DFT results

β-trisilicon tetranitride (P6_3/m), (0001) surface, 5.8 Å thick layer; DFT (LDA); electron affinity: 4.08 eV; vs lab value: Si3N4 (amorphous): electron affinity 2.1 eV
magnesium silicon arsenide (MgSiAs2) (Pna2_1), (010) surface, 4.2 Å thick layer; DFT-PBE; mean distance to the nearest neighbour: 2.359 Å; distance between the film's outermost nuclei: 3.143 Å; shortest distance between two atoms: 2.257 Å
ordered Ga0.25Al0.75N (Cm), neutral Li in an interstitial position, 32-atom cell, chemical potentials of the pure elements; PET-OMat-S (machine-learned potential); formation energy: 1.68 eV
fcc copper, (311) surface, 9.7 Å thick layer; DFT-PBEsol; density of states within about 0.2 eV of the Fermi level: 0.327 states/eV per atom
Ga4SbAs3 (P-43m); hybrid DFT (HSE06); calculated widest gap near the Fermi level: 0.705 eV; calculated gap between filled and empty levels: 0.705 eV; vs lab value: GaAs0.75Sb0.25 (alloy, F-43m): band gap 1.08 eV (film, 300 K, photoemission)
HfSi3O8 (C2), N substituting for O (site 1 of 4), site fraction 1/16; DFT-PBEsol; net spin moment of the cell: 1 μB; largest spin moment on one atom: 0.496 μB
Ga4PN3 (P-43m); CHGNet 0.3.0 (machine-learned potential); energy of mixing from GaP and GaN in the F-43m structure: 252.3 meV/atom
ScInGa2O6 (R3), neutral Sc vacancy, 40-atom cell, from the pure elements; DFT-PBEsol; formation energy: 13.13 eV
ordered GaSe0.5S0.5 (P-3m1), nanosheet, 3 ML; PBE+D3(BJ) (remark: doubtful); ionization energy: 5.68 eV
Hg2SSe (P3m1), (11-20) surface, 4.3 Å film; hybrid DFT (HSE06); ionization energy: 6.06 eV
InBAs2 (R3m), (11-20) surface, 7.6 Å film; DFT-PBEsol; surface energy: 0.21 J/m²
ordered Cd0.25Hg0.25Zn0.5S (Pm); DFT-PBEsol; electron effective mass: 0.10 electron masses